Calculated properties

## Ta2CaSr3O9 [No. 14]
HSE06 results
calculated smallest direct band-gap energy Eg,dir: 5.38 eV

## SrHf(BO3)2 [P-31c]
HSE06 results
calculated smallest direct band-gap energy Eg,dir: 7.02 eV

## Bi2O3 [P-421c]
HSEsol results
calculated smallest direct band-gap energy Eg,dir: 2.64 eV
volumetric mass density: 9.30 g/cm3
energy above the lowest-energy combination of other phases: 7 meV/atom
measured: band gap 2.58 eV (β, tetragonal), density 9.17 g/cm³ (β, metastable phase)

## Hf3Zn8Mg24Li4O40 [No. 1]
HSE06 results
calculated smallest direct band-gap energy Eg,dir: 5.50 eV
calculated energy gap including spin-orbit interaction: 5.39 eV

## Th2KN3 [No. 164]
r²SCAN results
calculated smallest direct band-gap energy Eg,dir: 1.87 eV

## Al2Ca4Sb2Se3 [No. 164]
HSE06 results
calculated smallest direct band-gap energy Eg,dir: 1.99 eV
calculated energy gap including spin-orbit interaction: 0.78 eV

## ZrLu2O5 [No. 63]
HSE06 results
calculated smallest direct band-gap energy Eg,dir: 5.97 eV
calculated energy gap including spin-orbit interaction: 5.78 eV

## Cs3BiO3 [P213]
HSE06 results
calculated smallest direct band-gap energy Eg,dir: 4.32 eV
calculated energy gap including spin-orbit interaction: 4.22 eV

## In4Rb2Se7 [No. 159]
HSE06 results
calculated smallest direct band-gap energy Eg,dir: 1.74 eV

## MoNa4O4Te [No. 111]
HSE06 results
calculated smallest direct band-gap energy Eg,dir: 3.12 eV

## InBiF8 [No. 14]
HSE06+D3 results
calculated smallest direct band-gap energy Eg,dir: 4.92 eV
calculated energy gap including spin-orbit interaction: 4.94 eV
volumetric mass density: 5.36 g/cm3
energy above the lowest-energy combination of other phases: 7 meV/atom

## W3Sr5O14 [No. 41]
HSE06 results
calculated smallest direct band-gap energy Eg,dir: 4.07 eV

## KSn2I4Br [I4/mcm]
HSE06 results
calculated smallest direct band-gap energy Eg,dir: 2.61 eV

## Zn3BiO3F5 [No. 11]
r2SCAN+rVV10 results
calculated smallest direct band-gap energy Eg,dir: 0.80 eV

## BiSbP6 [No. 198]
HSE06 results
calculated smallest direct band-gap energy Eg,dir: 2.28 eV
calculated energy gap including spin-orbit interaction: 1.94 eV

## SnV2I6 [P-31m]
HSE06 results
calculated smallest direct band-gap energy Eg,dir: 2.73 eV

## ZnK2SiSe4 [No. 121]
HSE06 results
calculated smallest direct band-gap energy Eg,dir: 3.49 eV

## Bi2Ba2O5 [No. 55]
HSEsol results
calculated smallest direct band-gap energy Eg,dir: 1.75 eV
volumetric mass density: 8.15 g/cm3
energy above the lowest-energy combination of other phases: 25 meV/atom

## Sr2BN2F [No. 62]
HSE06 results
calculated smallest direct band-gap energy Eg,dir: 3.64 eV

## RbCu3S2 [P-3m1]
HSE06 results
calculated smallest direct band-gap energy Eg,dir: 2.84 eV
calculated energy gap including spin-orbit interaction: 2.59 eV

## K2BaO4 [No. 12]
HSE06 results
calculated smallest direct band-gap energy Eg,dir: 4.06 eV
calculated energy gap including spin-orbit interaction: 3.97 eV
volumetric mass density: 3.67 g/cm3
energy above the lowest-energy combination of other phases: 21 meV/atom

## W2BiS4Cl2F [No. 1]
HSE06 results
calculated smallest direct band-gap energy Eg,dir: 2.13 eV

## ordered In2Se2.5S0.5 [No. 119]
HSE06 results
calculated smallest direct band-gap energy Eg,dir: 0.78 eV

## CuSi2P3 [No. 9]
HSE06 results
calculated smallest direct band-gap energy Eg,dir: 0.98 eV

## orthorhombic perovskite HfBaS3
HSE06 results
calculated smallest direct band-gap energy Eg,dir: 2.03 eV
calculated energy gap including spin-orbit interaction: 1.93 eV

## RuCa2Cl6 [No. 12]
HSE06 results
calculated smallest direct band-gap energy Eg,dir: 3.48 eV

## HfCdBa2O5 [No. 51]
HSE06 results
calculated smallest direct band-gap energy Eg,dir: 3.02 eV

## K3Cu3P2 [R-3m]
HSE06 results
calculated smallest direct band-gap energy Eg,dir: 2.08 eV

## Ag2MgHf3Se8 [R-3m]
HSE06 results
calculated smallest direct band-gap energy Eg,dir: 1.05 eV
calculated energy gap including spin-orbit interaction: 0.90 eV
volumetric mass density: 6.62 g/cm3
energy above the lowest-energy combination of other phases: 22 meV/atom

## Ce3La2N6 [No. 12]
r²SCAN results
calculated smallest direct band-gap energy Eg,dir: 1.42 eV

## Lu2Ge2O7 [C2/m]
HSE06 results
calculated smallest direct band-gap energy Eg,dir: 5.75 eV
calculated energy gap including spin-orbit interaction: 5.74 eV

## RbSiF5 [No. 4]
r2SCAN+rVV10 results
calculated smallest direct band-gap energy Eg,dir: 8.40 eV